DFT results

Calculations on the gas-phase dissociative ionization e⁻ + ZrCp(OH)2 → Zr(OH)2 + Cp⁺ + 2 e⁻ with PBE0-D3(BJ)//ωB97X-D3(BJ) (remark: not checked against measurements; a ground state's spin is unsure) yield a thermochemical threshold energy at 0 K of 12.76 eV.
Calculations on the dissociative attachment of a free electron to CFBr₂I (gas phase, products CBr₂I⁻ and F) with CCSD(T)//ωB97X-D3(BJ) (remark: not checked against measurements) yield a thermochemical threshold energy at 0 K of 1.91 eV.
Calculations on Zn in place of one Co atom in the top plane of the ferromagnetic Co(0001) surface with rev-vdW-DF2 yield a height of Zn above the clean surface's top atoms of 0.38 Å, a displacement of Zn from the lattice site of 0.38 Å, a distance from Zn to the nearest Co of 2.52 Å, a Bader charge of Zn of 0.10 e, a change in the slab's magnetic moment of -2.3 μB and a largest displacement of a host atom of 0.03 Å.
With ωB97X-D3(BJ), we obtain for the transition state of the gas-phase ligand exchange SiH2Cl2 + Al(CH3)3 → SiH2ClCH3 + Al(CH3)2Cl (singlet path) a magnitude of the imaginary frequency of 158 cm-1, a Si-Al distance (additional bond between the two reactants) of 2.82 Å, a Si-Al Mayer bond order (additional bond between the two reactants) of 0.15 and a total Hirshfeld charge on the first reactant's atoms of -0.10 e.
Calculations on Al solute atom at an Cu lattice site, coherent TB on (111), in copper (Fm3̄m) with PBEsol on r2SCAN geometries (remark: not checked against measurements) yield a segregation energy (on the site nearest the fault plane, negative if bound) of -0.043 eV.
With ωB97M-V//ωB97X-D3(BJ), we obtain for the gas-phase reaction WF6 + cyclo[OSiH2OSiH2] → W(OSiH2OSiH2F)F5 (second reactant: a molecular model of a siloxane ring of two Si; surface modeled: silica) (remark: not checked against measurements) an activation enthalpy at 298 K (from separated reactants, singlet path) of -6.1 kJ/mol.
Calculations on an I atom (in H2ISi; bonded to Si) of the adsorbed product of the step N-H* + SiH2I2 → N-SiH2I* + HI on β-Si₃N₄ (0001) facet functionalized with NH₂ at 6.0/nm² and NH at 6.0/nm² (coverage 0.67 per nm²) with PBEsol ΔSCF on r2SCAN+rVV10 geometries (remark: its lab check passed, but had no case like this; the product may have lower forms) yield a core-level I 3d5/2 binding energy (from the vacuum level of the adsorbate-free surface, calibrated to one measured line) of 624.47 eV.
Calculations on an O atom (bonded to 1 In, 1 Ga and 1 Zn; 3.37 Å from the defect) at interstitial H (charge +1; as a hydroxyl; nearest metals In at 2.3 Å, Ga at 2.4 Å, In at 2.5 Å, Ga at 2.6 Å and Ga at 2.9 Å) in InGaZnO₄ with an amorphous structure with LAK on r2SCAN geometries (remark: such values missed their lab check; a learned potential made the glass) yield a quadrupole coupling C_Q of ¹⁷O of -2.97 MHz.
Calculations on a Cl atom (bonded to Si, and to Rh of the surface) of intact adsorbed SiMe3Cl on bare Rh(111) (coverage 1.01 per nm²) with RPBE ΔSCF on r2SCAN+rVV10 geometries (remark: its lab check passed, but had no case like this; at best metastable, as a reacted form is lower) yield a core-level Cl 2p3/2 binding energy (from the Fermi level, calibrated to one measured line) of 199.58 eV.
Calculations on the band of the rock of CH3 bonded to Si (mixed with the antisymmetric Si-C stretch of CH3 bonded to Si; the 2nd highest in wavenumber of 3 such; 2 modes per cell) at the reacting site after the step Si-H* + SiMe3(NMe2) → Si-SiMe3* + HNMe2 on hydrogen-terminated silicon (100)-(2×1) with one hydrogen atom at each end of every dimer (1.2 nm² cell) with r2SCAN+rVV10 (remark: the product may have lower forms) yield a harmonic wavenumber (intensity-weighted mean) of 743 cm-1.
Calculations on the reaction Ir(CH2CHCHCH2)Cp(g) + 25/2 H2(g) → Ir(s) + 9 CH4(g) with CCSD(T) with measured sublimation enthalpies yield a reaction enthalpy at 298 K of -9.68 eV.
Calculations on the gas-phase dissociation GeMe3(SiMe3)⁺ → GeMe3 + SiMe3⁺ with ωB97M-V//ωB97X-D3(BJ) (remark: not checked against measurements) yield a dissociation energy at 0 K of 1.58 eV.